First-principles data

Crystal & Case & Method & Remark & E$_t$ − E$_v$ (+2/+1), 4H-SiC [eV] & E$_t$ − E$_v$ (0/-1), 4H-SiC [eV] \\
\hline
interstitial H near the interfaces of SiO$_2$ on 4H-SiC(0001) and (000-1) & 1.2 Å into the amorphous SiO2 from interface 1, the Si face, (0001), of 4H-SiC against SiO2, bonded to 1 C at charge +2, bonded to 1 Si at charge -1 & HISS & one site in one model; includes a wider rearrangement of the stack; the same calculation in HSE06 missed its lab check & 0.01 & 3.24 \\